Simulation summary

formula, case, method, remark, weakening of adsorption relative to the clean surface (positive if weaker) [eV]
adsorbed oxygen atom on a molybdenum (321) surface already carrying 2.4 cyclopentadienyl ligands per square nanometer, in-plane cell area 1.67 nm², optB88-vdW//rev-vdW-DF2, the same calculation in rev-vdW-DF2 missed its lab check on clean surfaces; the layer has a lower arrangement that the search missed; the clean surface's cell may differ in width, 0.06
CH3OH on Ru(0001) with 2.9 preadsorbed CH2CHCH2 per nm², in-plane cell area 1.02 nm², RPBE//rev-vdW-DF2, the same calculation in rev-vdW-DF2 missed its lab check on clean surfaces; it binds differently on the clean surface, 0.13